Calculated properties

LDA gives Rb4CaCd3Cl12 (space group Im-3m) (remark: doubtful: the cell and its end members may not have kept one structure) a ΔE_mix vs. Pm-3m RbCaCl3 and Pm-3m RbCdCl3 of -0.153 meV atom⁻¹.
SevenNet-l3i5+D3(BJ) (machine-learned potential) predicts that cubic CdCa3Rb4Cl12 (space group Im-3m) (remark: doubtful: the cell and its end members may not have kept one structure) has a ΔE_mix vs. Pm-3m RbCaCl3 and Pm-3m RbCdCl3 of 1.978 meV atom⁻¹.